[PBEsol] Rh2TiSn in I4/mmm, (111) surface: γ_surf = 1.94 J m⁻²
[r2SCAN] orthorhombic ordered Zn2Ga0.5Al0.5AsSe2 in C222, no. 21: heat of formation = -0.71 eV per atom